First-principles data

When tetragonal HfO₂:Lu,Nb (P42/nmc, 12.5% Lu and 12.5% Nb relative to all cations) (stress-free, Hf₂₄Lu₄Nb₄O₆₄ SQS supercell, one configuration) is calculated with r2SCAN (remark: the same calculation in r2SCAN+rVV10 missed its lab check), the energy relative to the polar orthorhombic Pca2_1 phase is 26.0 meV per formula unit.
When the Cl_O defect in monoclinic ZrO₂ (charge +2, spin 1/2, on the O site with 3 Zr at a mean 2.09 Å, about C1 symmetry, nucleus: Zr with 7 O at 2.06 to 2.30 Å and 1 Cl at 2.95 Å, 2.19 Å from the atom with the most spin) is calculated with PBEsol on HSE06 geometries (remark: this charge is never the stable one), the quadrupole interaction constant eQV_zz/h for zirconium-91 is -30.1 MHz and the spin density integrated over the atom's Voronoi cell is -0.007 electrons.
When V_Ge–Al_Ge in diamond-cubic Ge (-3 charge state, lattice parameters fixed at experimental values) is calculated with r2SCAN (remark: such values missed their lab check; one k-point can split like atoms by about 0.3 eV), the mean initial-state Ge 2p binding energy shift of 6 atoms at 2.7 Å from the defect centre, relative to the pristine crystal is -0.88 eV, the mean initial-state Ge 2p binding energy shift of 5 atoms at 4.2 Å from the defect centre, relative to the pristine crystal is -0.74 eV and the mean initial-state Ge 2p binding energy shift of 6 atoms at 4.8 Å from the defect centre, relative to the pristine crystal is -0.41 eV.
We ran RPBE on a 4-atom W cluster on Mo(110) (lowest form found, unreacted with the surface) (remark: the same calculation in r2SCAN+rVV10 missed its lab check) and found that its energy per atom to break the cluster up completely into isolated adatoms on the surface is 0.50 eV, its energy to remove one atom from the cluster as an isolated adatom is 1.00 eV, its energy per atom relative to the bulk metal is 1.07 eV, its per-atom atomization energy of the supported cluster, to free atoms and the bare surface is 6.59 eV and its dissociation energy into adsorbed 2-atom and 2-atom clusters is 1.09 eV.
We ran HSE06 on the Cᵢ defect in trigonal Te and found that its d_NN(C–Te) at q = +2 is 2.04 Å, its d_NN(C–Te) at q = +1 is 2.04 Å, its d_NN(C–Te) at q = 0 is 2.04 Å, its d_NN(C–Te) at q = -1 is 2.04 Å and its d_NN(C–Te) at q = -2 is 2.03 Å.
When a Si atom (bonded to 4 N at 1.72 to 1.75 Å; 3.4 Å into the amorphous Si3N4 from the interface) in a stack of Si₃N₄ film on the Si(001) substrate is calculated with HSE06 ΔSCF (remark: atoms' shifts narrowly missed their lab check; one small model of the interface; the frozen core made Si's shifts 12% too large in test molecules; includes this model's interface dipole), the E_B − ⟨E_B⟩ for Si 2p (average taken inside the Si layer) is 2.54 eV.
When a C atom (bonded to O and Ru, and to Cu of the surface; one of 2 alike) of intact adsorbed tricarbonyl(1,3-cyclohexadiene)ruthenium on uncovered (111) face of copper (θ = 1.14 nm⁻²) is calculated with RPBE ΔSCF on r2SCAN+rVV10 geometries (remark: its lab check passed, but had no case like this; at best metastable, as a reacted form is lower), the BE(C 1s) relative to the Fermi edge with single-line experimental calibration is 285.86 eV.
We ran r2SCAN molecular dynamics on the recoil ejection of Br from the surface of Si(100)-(2×1), with one H on each dimer atom, then modified (H replaced by Br: 3.4 per nm²) (kick along the outward normal to the Br atom, which has 1 Br-Si bond to the surface and is outermost, 1.18 nm² cell at 0 K, one trajectory after a recoil of 5.018 eV) and found that its magnetization integrated over the atomic spheres of the Br at 16.19 fs is 0.00 Bohr magnetons, its magnetization integrated over the atomic spheres of the Br at 31.59 fs is 0.00 Bohr magnetons, its magnetization integrated over the atomic spheres of the Br at 53.59 fs is 0.00 Bohr magnetons, its magnetization integrated over the atomic spheres of the Br at 77.79 fs is 0.00 Bohr magnetons and its magnetization integrated over the atomic spheres of the Br at 110.79 fs is 0.44 Bohr magnetons.